With r2SCAN meta-GGA, we obtain for tetragonal Sn4Cu4Zr3 in I-42m, #121 a magnetic moment of 0.00 μB/atom.
Calculations on tetragonal Pt4Sb in I4/m, #87 with DFT (PBEsol) yield a magnetic moment of 0.00 μB/atom.
With r2SCAN+rVV10, we obtain for triclinic In4Mg2SeS7 in P-1, #2 a magnetic moment of 0.00 μB/atom.
Calculations on orthorhombic SnPtCa in Pnma, #62 with r2SCAN meta-GGA yield a magnetic moment of 0.00 μB/atom.
With r2SCAN meta-GGA, we obtain for ThRu3 in P4/mbm a magnetic moment of 0.00 μB/atom.
Calculations on triclinic PdBi14Br16 in P-1, #2 with r2SCAN+rVV10 yield a magnetic moment of 0.00 μB/atom.
Calculations on red lead (Pb3O4) with r2SCAN+rVV10 yield a magnetic moment of 0.00 μB/atom.
With r2SCAN+U+rVV10, we obtain for cubic Cu3NaO4 in Pm-3n, #223 a magnetic moment of 0.00 μB/atom.
Calculations on triclinic Sn4TiO10 in P-1, #2 with r2SCAN meta-GGA yield a magnetic moment of 0.00 μB/atom.
With r2SCAN meta-GGA, we obtain for orthorhombic TiBBi in Cmcm, #63 a magnetic moment of 0.00 μB/atom.
With r2SCAN meta-GGA, we obtain for cubic RhAl (rhodium aluminide) in P213, #198 a magnetic moment of 0.00 μB/atom.
Calculations on hexagonal Re3B4 in P63/mmc, #194 with r2SCAN meta-GGA yield a magnetic moment of 0.00 μB/atom.
Calculations on hexagonal Bi2InRh3 in P6/mmm, #191 with r2SCAN+rVV10 yield a magnetic moment of 0.00 μB/atom.
Calculations on monoclinic Be4SrO5 in C2, #5 with HSEsol yield a magnetic moment of 0.00 μB/atom.
With r2SCAN meta-GGA, we obtain for orthorhombic InSi2N3 in Cmc21, #36 a magnetic moment of 0.00 μB/atom.
With HSE06 hybrid DFT, we obtain for Hg26O25(O3) in C2 a magnetic moment of 0.00 μB/atom.
Calculations on tetragonal Cu2SO4 (cuprous sulfate) in I41/amd, #141 with r2SCAN+U+rVV10 yield a magnetic moment of 0.00 μB/atom.
With r2SCAN meta-GGA, we obtain for orthorhombic Mg3AsN in Pnma, #62 a magnetic moment of 0.00 μB/atom.
With r2SCAN meta-GGA, we obtain for cubic WTa in Pm-3m, #221 a magnetic moment of 0.00 μB/atom.
With r2SCAN meta-GGA, we obtain for tetragonal TcPt15S16 in I-4, #82 a magnetic moment of 0.00 μB/atom.
Calculations on monoclinic Zn2Cu3Pd in C2/m, #12 with r2SCAN meta-GGA yield a magnetic moment of 0.00 μB/atom.
Calculations on CsAgZrS3 in P21/m with r2SCAN meta-GGA yield a magnetic moment of 0.00 μB/atom.
Calculations on monoclinic Sn4Cu5 in C2, #5 with r2SCAN meta-GGA yield a magnetic moment of 0.00 μB/atom.
Calculations on monoclinic KCa6O8 in P21/c, #14 with r2SCAN+U (remark: the magnetic order is undecided) yield a magnetic moment of 0.07 μB/atom.